First-principles data

At the mBEEF level, a Sn-on-Al substitution (site 2 of 3) in La2Au3GaAl4 intermetallic (#115) (25% Sn doping) shows a DOS within ~0.4 eV of E_F of 0.347 states/eV per atom.
According to HSE06, a neutral Be vacancy (10-fold site) in Be17Zr2 (R-3m) (38-atom cell) has a DOS within ~0.4 eV of E_F of 0.152 states/eV per atom.
According to HSE06, neutral antisite Ag on the Al sublattice in Ag4Al3 intermetallic (#146) (simulation box of 28 atoms) has a DOS within ~0.4 eV of E_F of 0.230 states/eV per atom.
At the TM level, Co on a lattice site in fcc copper (6.25% Co doping) shows a DOS within ~0.4 eV of E_F of 0.378 states/eV per atom, a spin polarization near the Fermi level of -17.73 %, a net spin magnetisation per cell of 1.511 Bohr magnetons and a largest on-site spin moment of 1.602 Bohr magnetons.
At the optB88-vdW level, ScPd4ZnInGa (#71) shows a DOS within ~0.4 eV of E_F of 0.374 states/eV per atom.
According to r2SCAN, neutral antisite Cu on the Al sublattice (next to 5 Cu and 1 Ru) in RuCu4Al5 intermetallic (#8) (simulation box of 30 atoms) has a DOS within ~0.4 eV of E_F of 0.328 states/eV per atom.
At the HSE06 level, Ti4RhPd intermetallic (#123) shows a DOS within ~0.4 eV of E_F of 0.471 states/eV per atom.
According to MVS, a neutral Cu monovacancy in PtCuAl6 intermetallic (#47) (simulation box of 32 atoms) has a DOS within ~0.4 eV of E_F of 0.347 states/eV per atom.
At the LDA level, a Te-on-Se substitution in titanium selenide Ti3Se2 (#139) (substituted fraction x = 1/10) shows a DOS within ~0.4 eV of E_F of 0.697 states/eV per atom.
According to vdW-DF-C09, LaScI2Br2 (#6) has a DOS within ~0.4 eV of E_F of 0.680 states/eV per atom and a formation energy referenced to the P21/m phases of ScIBr and LaIBr of 22.12 meV/atom.
At the mTASK level, a neutral O interstitial in MoIr2Al8 (Immm) (44-atom cell) shows a DOS within ~0.4 eV of E_F of 0.196 states/eV per atom.
According to HSE06, Fe5Co7 (P3m1) (remark: doubtful: the cells may be in different spin or electronic states, so their differences needn't come from the stated change) has a DOS within ~0.4 eV of E_F of 0.492 states/eV per atom and a spin polarization near the Fermi level of -57.13 %.
At the r2SCAN level, a Nb-on-Ti substitution (site 2 of 2) in titanium trialuminide (#139) (25% Nb doping) shows a DOS within ~0.4 eV of E_F of 0.297 states/eV per atom.
At the PBEsol level, neutral antisite Si on the In sublattice in chromium indium silicide Cr6InSi (#200) (simulation box of 32 atoms) shows a DOS within ~0.4 eV of E_F of 0.759 states/eV per atom.
According to r2SCAN, the tantalum boride Ta3B4 (#71) has a DOS within ~0.4 eV of E_F of 0.260 states/eV per atom.
According to r2SCAN+rVV10, Ti2Co3NiSi2Ge2 (#5) has a DOS within ~0.4 eV of E_F of 0.663 states/eV per atom and a formation energy referenced to the C222 phases of Ti2Co3NiSi4 and Ti2Co3NiGe4 of 1.978 meV/atom.
At the HSE12s level, a neutral Hf-on-Al antisite (12-fold site) in HfCoAl5 (P4/mmm) (28-atom cell) shows a DOS within ~0.4 eV of E_F of 0.292 states/eV per atom.
At the PBEsol level, a Sb-on-Sn substitution in GeSi5C5Sn (#6) (substituted fraction x = 1/4) shows a DOS within ~0.4 eV of E_F of 0.113 states/eV per atom.
According to r2SCAN+rVV10, Sc3MnAl3Si2 (P31m) (remark: not the ground state) has a DOS within ~0.4 eV of E_F of 0.472 states/eV per atom, a spin polarization near the Fermi level of -34.87 % and a largest on-site spin moment of 2.643 Bohr magnetons.
According to r2SCAN, CrPt4 intermetallic (#87) has a DOS within ~0.4 eV of E_F of 1.195 states/eV per atom, a spin polarization near the Fermi level of 33.13 %, a Voigt–Reuss–Hill shear modulus of 70.76 GPa, a polycrystalline Young's modulus (Hill) of 192.8 GPa, an elastic constant C11 of 327.9 GPa and an elastic constant C12 of 181.5 GPa.
At the vdW-DF3-opt2 level, the calcium silver zinc fluoride CaAg2ZnF8 (#12) shows a DOS within ~0.4 eV of E_F of 0.407 states/eV per atom.
At the rev-vdW-DF2 level, neutral antisite Al on the Ti sublattice in TiAl7 intermetallic (#10) (simulation box of 32 atoms) shows a DOS within ~0.4 eV of E_F of 0.451 states/eV per atom.
According to r2SCAN+rVV10, P substituting for Te (site 1 of 2) in NbMo3Se6Te2 (P3m1) (1 in 8) has a DOS within ~0.4 eV of E_F of 0.359 states/eV per atom.
According to HISS, La6NO5 (#12) has a DOS within ~0.4 eV of E_F of 0.333 states/eV per atom.